Simulation summary

| Compound | Case | Functional | Remark | Ev of the slab's upper half relative to E_vac [eV] | Lowest unoccupied eigenvalue of the upper half of the slab, aligned to the vacuum level [eV] |
|---|---|---|---|---|---|
| hydroxylated, reconstructed tetragonal SrTiO3(001) with a SrO termination, twofold Sr-bridging OH and lattice OH, after adsorbing 0.8 HCl per nm² | A = 1.21 nm² per surface cell | r2SCAN+rVV10 | a rebuilt layer, which a real surface needn't reach | -5.46 | -2.84 |
| amorphous Si2N2O whose surface holds 1.7 NH2, 3.4 OH and 3.4 NH per nm², following adsorption of 6.8 HF per nm² | A = 1.18 nm² per surface cell | HSE06//r2SCAN+rVV10 | a rebuilt layer, which a real surface needn't reach; one patch of a glass that a learned potential made; the starting surface has a lower form | -6.72 | -1.03 |